DFT-HSE06 gives Zr2Pd4HgAu (Cmmm) a cell volume per atom of 17.0 A^3/atom.